First-principles data

- LaAgSi2 in Cmcm: DFT-r2SCAN Drude plasma frequency 3.60 eV, root mean square (RMS) electron velocity on the Fermi surface 6.19 ×10⁵ m/s, figure of merit ρ_0λ 24.8 ×10⁻¹⁶ Ω m², min. plasma freq. 3.32 eV, largest principal plasma frequency 4.03 eV, resistivity × MFP along the best axis 21.6 ×10⁻¹⁶ Ω m²
- V12Ga3P in Pmmm: DFT-r2SCAN Drude plasma frequency 1.94 eV, root mean square (RMS) electron velocity on the Fermi surface 1.34 ×10⁵ m/s, figure of merit ρ_0λ 19.6 ×10⁻¹⁶ Ω m², min. plasma freq. 1.76 eV, largest principal plasma frequency 2.24 eV, resistivity × MFP along the best axis 15.6 ×10⁻¹⁶ Ω m²
- Ca2Ir4ZnP3 in P-4m2, No. 115: DFT-r2SCAN Drude plasma frequency 3.28 eV, root mean square (RMS) electron velocity on the Fermi surface 5.02 ×10⁵ m/s, figure of merit ρ_0λ 24.8 ×10⁻¹⁶ Ω m², min. plasma freq. 2.71 eV, largest principal plasma frequency 3.53 eV, resistivity × MFP along the best axis 21.7 ×10⁻¹⁶ Ω m²
- Y6PtS5 in C2/m: DFT-r2SCAN Drude plasma frequency 1.94 eV, root mean square (RMS) electron velocity on the Fermi surface 3.46 ×10⁵ m/s, figure of merit ρ_0λ 47.4 ×10⁻¹⁶ Ω m², min. plasma freq. 1.78 eV, largest principal plasma frequency 2.10 eV, resistivity × MFP along the best axis 40.9 ×10⁻¹⁶ Ω m²
- Mg3In in Pmmm: DFT-r2SCAN Drude plasma frequency 7.61 eV, root mean square (RMS) electron velocity on the Fermi surface 11.8 ×10⁵ m/s, figure of merit ρ_0λ 10.5 ×10⁻¹⁶ Ω m², min. plasma freq. 7.29 eV, largest principal plasma frequency 7.84 eV, resistivity × MFP along the best axis 10.1 ×10⁻¹⁶ Ω m²
- YSc3Ag4 in P4/mmm, No. 123: DFT-r2SCAN Drude plasma frequency 4.80 eV, root mean square (RMS) electron velocity on the Fermi surface 5.19 ×10⁵ m/s, figure of merit ρ_0λ 11.6 ×10⁻¹⁶ Ω m², min. plasma freq. 4.39 eV, largest principal plasma frequency 4.99 eV, resistivity × MFP along the best axis 10.6 ×10⁻¹⁶ Ω m²
- LaYPt4 in F-43m, No. 216: DFT-r2SCAN Drude plasma frequency 2.98 eV, root mean square (RMS) electron velocity on the Fermi surface 5.28 ×10⁵ m/s, figure of merit ρ_0λ 29.4 ×10⁻¹⁶ Ω m²
- NaBaPt2Pb4 in Amm2: DFT-r2SCAN Drude plasma frequency 3.67 eV, root mean square (RMS) electron velocity on the Fermi surface 6.56 ×10⁵ m/s, figure of merit ρ_0λ 24.9 ×10⁻¹⁶ Ω m², min. plasma freq. 3.46 eV, largest principal plasma frequency 3.87 eV, resistivity × MFP along the best axis 22.0 ×10⁻¹⁶ Ω m²
- HfTaGa6 in P4/mmm, No. 123: DFT-r2SCAN Drude plasma frequency 3.60 eV, root mean square (RMS) electron velocity on the Fermi surface 7.22 ×10⁵ m/s, figure of merit ρ_0λ 28.6 ×10⁻¹⁶ Ω m², min. plasma freq. 3.22 eV, largest principal plasma frequency 3.77 eV, resistivity × MFP along the best axis 26.1 ×10⁻¹⁶ Ω m²
- Co4PdPt4 in I4/mmm, No. 139: DFT-r2SCAN Drude plasma frequency 5.46 eV, root mean square (RMS) electron velocity on the Fermi surface 4.63 ×10⁵ m/s, figure of merit ρ_0λ 9.40 ×10⁻¹⁶ Ω m², min. plasma freq. 5.28 eV, largest principal plasma frequency 5.80 eV, resistivity × MFP along the best axis 7.91 ×10⁻¹⁶ Ω m²
- TaW3 in Cmmm, No. 65: DFT-r2SCAN Drude plasma frequency 6.48 eV, root mean square (RMS) electron velocity on the Fermi surface 8.46 ×10⁵ m/s, figure of merit ρ_0λ 10.8 ×10⁻¹⁶ Ω m², min. plasma freq. 6.16 eV, largest principal plasma frequency 6.70 eV, resistivity × MFP along the best axis 9.90 ×10⁻¹⁶ Ω m²
- U3Pd20Si6 in Fm-3m: DFT-r2SCAN Drude plasma frequency 1.32 eV, root mean square (RMS) electron velocity on the Fermi surface 1.91 ×10⁵ m/s, figure of merit ρ_0λ 60.2 ×10⁻¹⁶ Ω m²
- Mg3Ni4P4 in Immm, No. 71: DFT-r2SCAN Drude plasma frequency 3.72 eV, root mean square (RMS) electron velocity on the Fermi surface 4.24 ×10⁵ m/s, figure of merit ρ_0λ 15.8 ×10⁻¹⁶ Ω m², min. plasma freq. 2.68 eV, largest principal plasma frequency 4.50 eV, resistivity × MFP along the best axis 11.3 ×10⁻¹⁶ Ω m²
- Ca2Ir3ZnSi4 in P-4m2: DFT-r2SCAN Drude plasma frequency 4.50 eV, root mean square (RMS) electron velocity on the Fermi surface 5.16 ×10⁵ m/s, figure of merit ρ_0λ 13.3 ×10⁻¹⁶ Ω m², min. plasma freq. 3.15 eV, largest principal plasma frequency 5.03 eV, resistivity × MFP along the best axis 10.6 ×10⁻¹⁶ Ω m²
- Zr3CoIn in C2/m, No. 12: DFT-r2SCAN Drude plasma frequency 2.13 eV, root mean square (RMS) electron velocity on the Fermi surface 2.21 ×10⁵ m/s, figure of merit ρ_0λ 26.1 ×10⁻¹⁶ Ω m², min. plasma freq. 1.37 eV, largest principal plasma frequency 3.03 eV, resistivity × MFP along the best axis 13.9 ×10⁻¹⁶ Ω m²
- W3Te4 in R-3: r²SCAN+rVV10 Drude plasma frequency 1.11 eV, root mean square (RMS) electron velocity on the Fermi surface 2.05 ×10⁵ m/s, figure of merit ρ_0λ 90.1 ×10⁻¹⁶ Ω m², min. plasma freq. 0.84 eV, largest principal plasma frequency 1.22 eV, resistivity × MFP along the best axis 79.8 ×10⁻¹⁶ Ω m²
- Ir5Sn6Bi in I4mm: DFT-r2SCAN Drude plasma frequency 1.61 eV, root mean square (RMS) electron velocity on the Fermi surface 3.80 ×10⁵ m/s, figure of merit ρ_0λ 78.3 ×10⁻¹⁶ Ω m², min. plasma freq. 1.47 eV, largest principal plasma frequency 1.68 eV, resistivity × MFP along the best axis 73.1 ×10⁻¹⁶ Ω m²
- Li3Pt2In3 in R3m, No. 160: DFT-r2SCAN Drude plasma frequency 6.43 eV, root mean square (RMS) electron velocity on the Fermi surface 8.98 ×10⁵ m/s, figure of merit ρ_0λ 12.0 ×10⁻¹⁶ Ω m², min. plasma freq. 5.88 eV, largest principal plasma frequency 6.69 eV, resistivity × MFP along the best axis 10.9 ×10⁻¹⁶ Ω m²
- La4Pd12Ga in Im-3m, No. 229: DFT-r2SCAN Drude plasma frequency 3.21 eV, root mean square (RMS) electron velocity on the Fermi surface 5.40 ×10⁵ m/s, figure of merit ρ_0λ 31.6 ×10⁻¹⁶ Ω m²
- Ca3Pd3TlPb2 in Amm2: DFT-r2SCAN Drude plasma frequency 3.65 eV, root mean square (RMS) electron velocity on the Fermi surface 5.41 ×10⁵ m/s, figure of merit ρ_0λ 21.9 ×10⁻¹⁶ Ω m², min. plasma freq. 3.42 eV, largest principal plasma frequency 4.03 eV, resistivity × MFP along the best axis 19.2 ×10⁻¹⁶ Ω m²
- Ti4CoGe in P4/mcc, No. 124: DFT-r2SCAN Drude plasma frequency 2.10 eV, root mean square (RMS) electron velocity on the Fermi surface 1.41 ×10⁵ m/s, figure of merit ρ_0λ 17.7 ×10⁻¹⁶ Ω m², min. plasma freq. 1.93 eV, largest principal plasma frequency 2.18 eV, resistivity × MFP along the best axis 16.0 ×10⁻¹⁶ Ω m²
- Y4C2Te in R-3m: r²SCAN+rVV10 Drude plasma frequency 2.05 eV, root mean square (RMS) electron velocity on the Fermi surface 2.94 ×10⁵ m/s, figure of merit ρ_0λ 35.7 ×10⁻¹⁶ Ω m², min. plasma freq. 0.93 eV, largest principal plasma frequency 2.42 eV, resistivity × MFP along the best axis 25.8 ×10⁻¹⁶ Ω m²
- Ca8GaAl2 in C2/m: DFT-r2SCAN Drude plasma frequency 1.77 eV, root mean square (RMS) electron velocity on the Fermi surface 3.68 ×10⁵ m/s, figure of merit ρ_0λ 61.0 ×10⁻¹⁶ Ω m², min. plasma freq. 1.17 eV, largest principal plasma frequency 2.26 eV, resistivity × MFP along the best axis 38.0 ×10⁻¹⁶ Ω m²
- EuPtH6 in R-3m, No. 166: DFT-r2SCAN Drude plasma frequency 0.48 eV, root mean square (RMS) electron velocity on the Fermi surface 1.82 ×10⁵ m/s, figure of merit ρ_0λ 545 ×10⁻¹⁶ Ω m², min. plasma freq. 0.47 eV, largest principal plasma frequency 0.49 eV, resistivity × MFP along the best axis 510 ×10⁻¹⁶ Ω m²